Simulation summary

At the r2SCAN+U level, Y4Cr2NbSbO14 (space group C2/m) (remark: the magnetic order is undecided) shows a largest atomic moment of 2.41 μB and a lead of parallel spins over the best other order of 0.0 meV per magnetic atom.
According to r2SCAN, Fe12GaSi3 (space group R-3m) has a largest atomic moment of 2.66 μB, a magnetisation of 1.75 T, a size of the spin polarisation at Fermi level of 45 % and a lead of parallel spins over the best other order of 60 meV per magnetic atom.
According to r2SCAN+U, Cs4BiFeO6 (space group Pmmn) has a largest atomic moment of 3.69 μB, a magnetisation of 0.00 T and a lead of parallel spins over the best other order of -6 meV per magnetic atom.
According to r2SCAN+rVV10, Ta2NiSe6 (space group P-3m1) (remark: the magnetic order is undecided) has a largest atomic moment of 0.35 μB, a magnetisation of 0.08 T, a size of the spin polarisation at Fermi level of 41 % and a lead of parallel spins over the best other order of 1 meV per magnetic atom.